Relaxed structures from a DFT study of a Ga vacancy near the interface of HfO2 on GaN(0001)

They can include metastable forms and reference structures, such as a clean host or a free molecule. Learned potentials proposed many of the starting structures, and made any amorphous part.

A periodic cell (Ga149H8Hf72N150O146, charge +4, net moment 1 μB), relaxed in HSE06:
525
Lattice="11.037 11.47 0 -11.92 11.47 0 0.3635 -0.1144 23.3649" pbc="T T T"
N 0.717 1.884 0.124
N -1.243 7.932 0.137
N -10.487 10.308 0.068
N -5.146 11.9 0.072
N 6.315 11.947 0.081
N -6.013 14.896 0.094
N 5.376 14.955 0.142
N -1.672 19.366 0.071
N -2.336 2.801 0.157
N -4.493 8.672 0.228
N 6.961 8.672 0.2
N -7.34 9.375 0.202
N 0.963 10.263 0.185
N 9.38 11.046 0.228
N -2.855 14.127 0.234
N 2.191 15.513 0.17
N -0.885 16.212 0.234
N 4.805 6.45 0.28
N -6.6 6.463 0.269
N 4.095 9.326 0.253
N -2.106 11.001 0.289
N 0.203 13.246 0.309
N 1.382 18.525 0.286
N -3.389 5.705 0.351
N -8.173 12.497 0.364
N 3.247 12.5 0.362
N -3.89 17.154 0.353
N 0.087 5.129 0.6
Ga -3.094 20.617 0.634
N 1.696 6.849 0.654
Ga -2.687 9.163 0.696
Ga -7.364 16.067 0.719
Ga 0.084 19.936 0.721
Ga -3.89 3.882 0.838
Ga -5.643 10.099 0.84
Ga 5.832 10.109 0.845
Ga -8.666 10.649 0.754
Ga 2.787 10.653 0.801
Ga -11.759 11.581 0.843
Ga -3.397 12.372 0.822
Ga 8.109 12.439 0.766
Ga -6.435 13.148 0.849
Ga -4.286 15.3 0.85
Ga 3.971 16.12 0.803
Ga -0.543 3.163 0.898
Ga -1.605 6.229 0.92
Ga 0.438 8.524 0.856
Ga 4.98 13.185 0.861
Ga -9.527 13.739 0.931
Ga 0.843 16.736 0.926
Ga -2.057 17.604 0.854
Ga -4.823 6.925 0.992
Ga 6.668 6.909 0.985
Ga -7.938 7.673 0.989
Ga -0.313 11.542 0.956
Ga 1.873 13.751 1.016
Ga -1.124 14.465 1.018
Ga 3.582 7.654 1.127
N 1.1 5.732 1.288
N 4.468 4.646 2.711
N 1.321 5.517 2.665
N -2.602 9.223 2.72
N 8.89 9.224 2.661
N -8.748 10.749 2.738
N 8.055 12.327 2.716
N 0.065 19.945 2.709
N 0.094 0.07 2.763
N 2.308 2.37 2.82
N -0.758 3.12 2.823
N -3.881 3.887 2.789
N -1.704 6.194 2.843
N 0.479 8.5 2.804
N -5.663 10.043 2.796
N 5.829 10.052 2.792
N 2.733 10.74 2.785
N -3.443 12.298 2.777
N -6.513 13.078 2.789
N 4.957 13.081 2.796
N -4.323 15.35 2.81
N 4.018 16.115 2.788
N -2.123 17.639 2.807
N -4.804 6.929 2.893
N 6.682 6.927 2.88
N -7.905 7.703 2.892
N -0.373 11.511 2.874
N 1.867 13.799 2.923
N -1.227 14.553 2.933
N 0.929 16.843 2.855
N 3.595 7.714 2.987
Ga 9.344 10.995 3.345
Ga -2.552 2.613 3.414
Ga 2.746 4.149 3.378
Ga -4.35 8.746 3.424
Ga 7.153 8.749 3.401
Ga -7.425 9.501 3.426
Ga -10.506 10.232 3.382
Ga -2.157 10.988 3.426
Ga -5.197 11.799 3.437
Ga 6.298 11.823 3.41
Ga -8.272 12.515 3.402
Ga 3.204 12.516 3.449
Ga -6.097 14.857 3.413
Ga 5.37 14.869 3.42
Ga 1.345 18.654 3.431
Ga -1.704 19.446 3.37
Ga 0.532 1.829 3.452
Ga -0.429 4.901 3.469
Ga -3.47 5.663 3.475
Ga -6.583 6.412 3.467
Ga 4.929 6.396 3.482
Ga 1.796 7.284 3.502
Ga -1.294 7.998 3.451
Ga 4.08 9.535 3.47
Ga 0.972 10.263 3.464
Ga 0.087 13.283 3.525
Ga -3.013 14.062 3.469
Ga 2.282 15.603 3.483
Ga -0.828 16.357 3.497
Ga -3.876 17.126 3.46
N 2.692 4.161 5.319
N -10.528 10.232 5.338
N 9.34 10.998 5.309
N -8.312 12.533 5.344
N -1.711 19.425 5.339
N 0.509 1.829 5.378
N -2.566 2.599 5.367
N -0.375 4.899 5.394
N -3.463 5.659 5.412
N -6.564 6.421 5.406
N 4.921 6.415 5.409
N 1.804 7.184 5.413
N -1.275 7.961 5.396
N -4.349 8.721 5.381
N 7.138 8.72 5.357
N -7.434 9.481 5.371
N 4.056 9.486 5.404
N 0.956 10.233 5.408
N -2.151 10.992 5.382
N -5.218 11.774 5.379
N 6.278 11.781 5.355
N 3.179 12.519 5.392
N -3.029 14.056 5.419
N -6.119 14.845 5.36
N 5.376 14.842 5.368
N 2.271 15.599 5.423
N -0.833 16.356 5.438
N -3.905 17.127 5.403
N 1.363 18.648 5.384
N 0.063 13.287 5.454
Ga 0.061 0.027 5.968
Ga 2.282 2.342 5.955
Ga -0.813 3.102 6.024
Ga -3.897 3.868 6.01
Ga 4.477 4.634 5.996
Ga 1.377 5.403 6.041
Ga -1.708 6.182 6.041
Ga -4.8 6.944 6.025
Ga 6.695 6.943 6.018
Ga -7.903 7.698 5.997
Ga 3.595 7.7 6.014
Ga 8.9 9.226 5.997
Ga -5.675 9.988 6.009
Ga 5.828 9.996 6.003
Ga -8.766 10.742 5.98
Ga 2.723 10.744 6.029
Ga -0.391 11.498 6.031
Ga -3.46 12.267 6.036
Ga 8.04 12.274 5.99
Ga -6.542 13.046 5.978
Ga 4.949 13.048 5.983
Ga 1.843 13.797 6.01
Ga -4.348 15.342 6.02
Ga 4.046 16.107 6.012
Ga 0.935 16.869 6.037
Ga -2.144 17.653 6.029
Ga 0.043 19.924 5.998
Ga 0.477 8.463 6.051
Ga -2.601 9.226 6.051
Ga -1.266 14.57 6.06
N 0.054 0.027 7.915
N 2.271 2.329 7.896
N 4.473 4.625 7.931
N 5.805 9.974 7.946
N -8.771 10.728 7.926
N 8.03 12.256 7.944
N -6.544 13.032 7.918
N 4.943 13.031 7.922
N 1.828 13.786 7.949
N 4.045 16.097 7.948
N -0.82 3.096 7.987
N -3.896 3.862 7.959
N 1.37 5.383 7.985
N -1.711 6.163 7.99
N -4.808 6.938 7.981
N 6.672 6.934 7.974
N 3.57 7.682 7.962
N 0.474 8.434 7.993
N -2.595 9.212 8.002
N 8.89 9.216 7.954
N -5.685 9.973 7.956
N 2.709 10.725 7.968
N -0.395 11.492 7.976
N -3.464 12.249 7.988
N -1.272 14.559 8.029
N -4.35 15.332 7.971
N 0.924 16.851 7.994
N -2.159 17.636 7.984
N 3.125 19.154 7.952
N 0.031 19.904 7.953
Ga 0.518 1.791 8.546
Ga 2.719 4.097 8.534
Ga -8.315 12.52 8.504
Ga 3.175 12.523 8.528
Ga -6.124 14.812 8.548
Ga 5.365 14.814 8.545
Ga 2.281 15.57 8.534
Ga 0.491 21.692 8.535
Ga -0.407 4.89 8.624
Ga -3.486 5.658 8.595
Ga 4.897 6.412 8.576
Ga 1.811 7.176 8.604
Ga -4.364 8.724 8.638
Ga 7.13 8.723 8.613
Ga -7.444 9.457 8.58
Ga 4.049 9.459 8.585
Ga 0.932 10.224 8.578
Ga 9.35 10.982 8.606
Ga -5.242 11.746 8.583
Ga 6.256 11.751 8.559
Ga 0.072 13.263 8.589
Ga -3.053 14.031 8.604
Ga 8.438 14.034 8.579
Ga -0.853 16.364 8.625
Ga -3.923 17.125 8.596
Ga 4.451 17.888 8.578
Ga 1.365 18.646 8.583
Ga -1.732 19.412 8.635
Ga -1.293 7.939 8.666
Ga -2.141 10.981 8.654
N -8.307 12.511 10.429
N 0.534 1.77 10.511
N 2.738 4.07 10.47
N -3.514 5.657 10.548
N 4.86 6.405 10.533
N -7.454 9.442 10.541
N 4.035 9.447 10.543
N 0.933 10.205 10.513
N -5.245 11.738 10.53
N 6.254 11.74 10.501
N 3.185 12.517 10.452
N -6.128 14.807 10.486
N 5.363 14.807 10.482
N 2.302 15.542 10.473
N 4.415 17.879 10.533
N 0.491 21.672 10.469
N -0.419 4.873 10.616
N 1.782 7.145 10.576
N -1.298 7.926 10.627
N -4.377 8.739 10.59
N 7.11 8.732 10.565
N -2.123 10.979 10.617
N 9.365 10.976 10.566
N 0.09 13.248 10.561
N -3.073 14.008 10.589
N 8.419 14.015 10.561
N -0.867 16.348 10.624
N -3.951 17.119 10.552
N 1.337 18.611 10.555
N -1.747 19.397 10.597
Ga 2.314 2.286 11.041
Ga -0.814 3.04 11.043
Ga -8.783 10.742 11.029
Ga 2.706 10.747 11.035
Ga 0.964 16.779 11.049
Ga 4.49 4.602 11.1
Ga 1.406 5.308 11.064
Ga -4.845 6.955 11.117
Ga 6.646 6.95 11.104
Ga 8 12.188 11.133
Ga -6.562 13.026 11.117
Ga 4.943 13.026 11.104
Ga 1.882 13.766 11.06
Ga -1.27 14.522 11.06
Ga -4.394 15.332 11.093
Ga 7.095 15.336 11.081
Ga 4.055 16.073 11.091
Ga 0.021 19.929 11.112
Ga 3.543 7.685 11.175
Ga 0.466 8.46 11.154
Ga -5.721 10.004 11.234
Ga 5.78 10.008 11.198
Ga 11.132 11.445 11.195
Ga -0.351 11.453 11.23
Ga -3.501 12.184 11.172
Ga 3.09 19.15 11.175
Ga -1.783 6.161 11.295
Ga 8.87 9.21 11.318
Ga -2.223 17.641 11.296
Ga -2.617 9.203 11.35
O -8.91 10.942 12.836
O 2.574 10.972 12.841
O 2.351 2.365 12.948
O -0.879 2.658 12.868
O 1.822 5.188 12.895
O -5.175 6.97 12.942
O 6.35 6.951 12.937
H -2.653 9.296 12.907
H 8.82 9.321 12.875
O -6.659 12.947 12.914
O 4.9 12.906 12.904
O -1.358 14.171 12.898
O 1.361 16.637 12.892
O 1.941 13.847 12.97
O -4.411 15.298 12.996
O 7.086 15.305 12.979
O -7.293 15.904 12.992
O 4.198 15.899 12.977
O 0.203 19.985 12.992
O -2.097 6.221 13.096
O 3.371 7.816 13.066
O 0.671 8.54 13.051
O -5.853 10.072 13.114
O 5.679 10.071 13.079
O -11.541 11.381 13.064
O -0.056 11.415 13.105
O -3.625 12.109 13.108
O 7.904 12.108 13.055
O -2.524 17.721 13.108
O 2.899 19.249 13.069
Hf 8.354 14 13.829
Hf 1.543 6.943 13.92
Hf -3.15 13.989 13.862
Hf 1.039 18.395 13.907
Hf 0.551 1.685 14.002
Hf 0.107 13.22 14.006
Hf 3.017 3.939 14.082
Hf -5.192 5.217 14.128
Hf -6.347 8.228 14.087
Hf 5.198 8.249 14.055
Hf -7.908 12.142 14.134
Hf 3.586 12.193 14.103
Hf 2.589 15.473 14.086
Hf -5.651 16.678 14.129
Hf -10.137 10.058 14.309
Hf 1.345 10.123 14.318
Hf 7.047 11.037 14.583
Hf -4.459 11.013 14.651
O 4.806 6.374 14.844
O 0.004 5.996 14.899
O -4.573 8.972 14.876
O 6.929 8.984 14.888
O -0.46 17.412 14.945
O 4.355 17.792 14.869
Hf -2.049 6.038 15.011
Hf -2.503 17.533 15.022
O -1.991 3.927 15.063
O -8.249 10.301 15.129
O -9.921 12.146 15.088
O 1.517 12.195 15.109
O -2.547 15.431 15.105
O 1.344 3.188 15.204
O 3.189 10.395 15.161
O 0.917 14.695 15.223
O -1.002 1.509 15.306
O 2.494 5.571 15.328
O -1.453 13.023 15.317
O 3.536 13.934 15.304
O 5.26 11.804 15.445
O -7.954 13.903 15.389
O 2.029 17.088 15.372
O -4.023 6.28 15.467
O -6.248 11.815 15.471
O 7.462 13.14 15.499
O -4.494 17.716 15.51
O 1.117 19.623 15.457
O 1.689 8.075 15.594
O -4.067 13.175 15.574
O -5.667 15.413 15.697
O 5.877 15.398 15.664
O -0.528 21.493 15.713
O -0.035 10.019 15.756
O -2.866 10.576 15.872
O 8.556 10.575 15.905
O 4.512 8.517 16.036
O -6.963 8.433 16.106
O -1.834 7.778 16.202
O -2.28 19.267 16.18
Hf 0.776 4.8 16.385
Hf 3.636 6.835 16.49
Hf 0.342 16.271 16.473
Hf -3.673 8.595 16.624
Hf -1.201 11.421 16.646
Hf -5.975 13.619 16.627
Hf 5.577 13.611 16.596
Hf 3.25 18.194 16.606
Hf 7.816 8.65 16.654
Hf 10.263 11.399 16.654
Hf -2.231 2.836 16.883
Hf -7.166 10.37 16.882
Hf 4.299 10.44 16.892
Hf 2.121 13.488 16.864
Hf -2.752 14.378 16.899
Hf -9.404 13.439 16.953
Hf -0.374 19.863 17.047
O -2.407 5.041 17.1
Hf 0.047 8.378 17.09
O -5.132 10.052 17.099
O 4.826 5.422 17.174
O 6.289 9.973 17.174
O -2.912 16.542 17.214
O 4.446 16.813 17.221
O 2.336 4.043 17.407
O 0.791 1.12 17.473
O -0.346 3.6 17.546
Hf -4.532 5.154 17.546
O 1.897 15.499 17.465
Hf -5.051 16.673 17.505
O 0.168 6.283 17.614
O 0.397 12.71 17.579
O -0.87 15.09 17.556
O -8.433 11.831 17.726
O 2.956 11.835 17.726
O 7.01 14.505 17.729
O -0.275 17.776 17.668
O -4.559 14.586 17.798
O -4.48 7.211 17.912
O 4.054 14.146 17.887
O 7.071 7.206 17.963
O -2.149 12.709 18.036
O 9.365 12.657 18.023
O 1.315 20.233 17.962
O -0.973 9.955 18.08
O -7.503 14.177 18.064
O -1.357 21.406 18.124
O 5.447 12.044 18.18
O -5.959 12.101 18.194
O 1.503 8.811 18.303
O 3.104 6.593 18.504
O 2.745 17.975 18.633
O -3.335 9.315 18.686
O 8.125 9.369 18.73
O -7.047 9.504 18.722
O 4.292 9.489 18.718
Hf 3.73 4.635 18.75
Hf -1.373 5.343 18.792
Hf 3.396 15.986 18.879
Hf -1.787 16.81 18.878
Hf -0.003 2.065 19.131
Hf -5.118 10.342 19.155
Hf 6.292 10.34 19.181
Hf -0.587 13.447 19.179
O -3.302 5.464 19.337
O -1.467 7.317 19.34
O 5.419 16.069 19.263
O -6.279 16.309 19.341
O -2 18.794 19.314
O 2.052 2.429 19.402
O -1.608 3.376 19.532
Hf -7.488 12.607 19.54
Hf 3.85 12.671 19.532
O -3.856 16.803 19.493
Hf 2.422 19.929 19.534
Hf 2.867 8.4 19.593
O 2.355 14.243 19.602
O -1.841 14.957 19.722
Hf -3.629 7.426 19.811
Hf -1.845 10.163 19.908
Hf 9.598 10.285 19.9
Hf -4.067 18.921 19.861
O -0.559 11.741 20.267
O -0.114 0.458 20.372
O 6.26 8.7 20.445
O -8.992 10.198 20.413
O -3.567 11.402 20.366
O 7.824 11.447 20.368
O -5.122 8.764 20.453
O -6.201 11.434 20.645
O 5.167 11.372 20.642
O -6.226 13.951 20.631
O 2.957 4.571 20.746
O 4.996 13.843 20.765
O 0.897 18.93 20.809
O -0.172 9.419 20.929
O 2.531 9.81 20.904
Hf -5.15 15.808 20.851
O 1.081 16.256 20.941
O -0.664 21.039 20.924
O 1.25 7.014 21.026
O -7.501 7.57 21.106
O 3.635 16.182 21.061
O -2.937 20.169 21.127
O 0.19 3.046 21.182
O 3.896 7.322 21.237
O -2.513 8.609 21.155
O 2.378 12.449 21.17
O -0.145 14.033 21.201
Hf 5.687 15.81 21.182
O -1.751 17.094 21.185
O -1.324 5.526 21.282
Hf -0.738 7.538 21.329
O -8.91 12.587 21.274
O -3.716 14.471 21.291
O 7.381 14.536 21.284
Hf -1.116 19.07 21.259
O -4.671 6.352 21.358
Hf -10.365 10.965 21.41
Hf -4.767 12.623 21.431
Hf 6.537 12.588 21.421
O -5.079 17.836 21.445
Hf 2.104 2.849 21.501
Hf -1.73 3.629 21.512
Hf 1.115 10.89 21.498
Hf 1.776 14.501 21.555
Hf 2.208 17.665 21.715
Hf -1.703 15.16 21.781
Hf 2.615 6.098 22.003
Hf -5.797 7.957 22.121
Hf 5.654 7.929 22.161
H -1.713 10.977 22.642
H 9.769 10.99 22.579
H -3.12 5.789 22.72
H -7.883 12.426 22.71
H 3.512 12.411 22.708
H -3.597 17.231 22.72
O 3.201 3.789 23.287
